compound & symmetry & system & method & remark & energy of substitution [eV] \\
\hline
C14 Laves phase Na2Ba & P63/mmc & W substituting for Na (site 1 of 2), 1 in 24 & DFT (PBEsol) & - & 5.51 \\
MgPt2In & P4/mmm, no. 123 & mercury replacing indium (Hg_{In}), sublattice concentration 1/8 & DFT (PBEsol) & - & 0.49 \\
digallium pentatelluride (Ga2Te5) & I4/m, no. 87 & sodium replacing tellurium (Na_{Te}) (4-fold site), sublattice concentration 1/20 & DFT (PBEsol) & - & -0.73 \\
Mg3Pt3Zn2 & P63/mcm & Hg substituting for Zn, 1 in 8 & DFT (PBEsol) & - & 0.79 \\
A15 triniobium germanide & Pm-3n, no. 223 & sodium replacing niobium (Na_{Nb}), sublattice concentration 1/24 & hybrid DFT (HSE06) & doubtful: it includes the strain energy of another functional's geometry & 2.28 \\
BiNiF6 & R-3, no. 148 & cadmium replacing nickel (Cd_{Ni}), sublattice concentration 1/4 & DFT-LDA & doubtful: it includes the strain energy of another functional's geometry & -1.28 \\
Sc6P2As3Sb & P-1, no. 2 & tellurium replacing arsenic (Te_{As}) (site 1 of 2), sublattice concentration 1/9 & DFT (r2SCAN) & - & 0.47 \\
NbMoN & P3m1, no. 156 & tin replacing niobium (Sn_{Nb}), sublattice concentration 1/9 & DFT-LDA & doubtful: it includes the strain energy of another functional's geometry & 2.41 \\
Cu2MnGaSe4 & I-42m, no. 121 & zinc replacing gallium (Zn_{Ga}), sublattice concentration 1/4 & DFT (r2SCAN) & doubtful: it includes the strain energy of another functional's geometry & 0.53 \\
C14 ZrV2 & - & molybdenum replacing vanadium (Mo_{V}) (site 2 of 2), sublattice concentration 1/24 & DFT (r2SCAN) & - & -0.65 \\
Cu3SbSe4 & I-42m & Pd substituting for Sb, 1 in 4 & TM & doubtful: it includes the strain energy of another functional's geometry & 0.56 \\
orthorhombic CZSiS & - & iodine replacing sulfur (I_{S}) (site 2 of 3), sublattice concentration 1/16 & DFT-LDA & doubtful: it includes the strain energy of another functional's geometry & 2.67 \\